Computed values

Task: estimate the r2SCAN result for Pd4AuIn3 in P4/mmm.
Answer: density of electronic states at ε_F 0.35 per eV per atom

Q: What does r2SCAN give for Sr3Ag4Ge4 in Immm?
A: The shortest Ge–Ge distance is 2.45 angstrom, the Ag–Ge nearest-neighbor distance is 2.58 angstrom, the Sr–Ag nearest-neighbor distance is 3.36 angstrom and the Sr–Ge nearest-neighbor distance is 3.38 angstrom.

Q: What does r2SCAN+U give for ZnFeAlO4 in Imma?
A: The Pugh's ductility index (B/G) is 2.14, the speed of sound (longitudinal) is 7.99 km/s, the transverse wave speed c_T is 4.29 km/s, the average sound speed v_avg is 4.79 km/s, the Debye temperature θ_D is 660 K and the glass limit of κ_lat is 2.0 W/(m·K).

Task: estimate the r2SCAN result for La2AuGe3 in C2/m.
Answer: CIELAB lightness 74, colour parameter a* 2, colour coordinate b* -1 and chroma C* 2

Q: What does r2SCAN shifted to the HSE06 gap give for BaMgZnS3 in Cmcm?
A: The a-axis refractive index at 589 nm is 2.34, the refractive index along the b axis at 589 nm is 2.33 and the refractive index for 589 nm light polarised parallel to the c-axis is 2.33.

Q: What does r2SCAN give for GdS (gadolinium monosulfide) in Fm-3m?
A: The imaginary part of the interband dielectric function at 0.5 eV is 16, the imaginary part of the interband dielectric function at 0.75 eV is 18, the imaginary part of the interband dielectric function at 1 eV is 31, the imaginary part of the interband dielectric function at 1.25 eV is 15, the imaginary part of the interband dielectric function at 1.5 eV is 15 and the imaginary part of the interband dielectric function at 2 eV is 4.6.

Task: estimate the r2SCAN+rVV10 result for NaTc12Br25 in P-1.
Answer: total magnetic moment per atom 0.0 μB/atom

Q: What does r2SCAN+rVV10 give for ZrS3 (zirconium trisulfide) in P2_1/m?
A: The effective mass of electrons is 0.83 m0.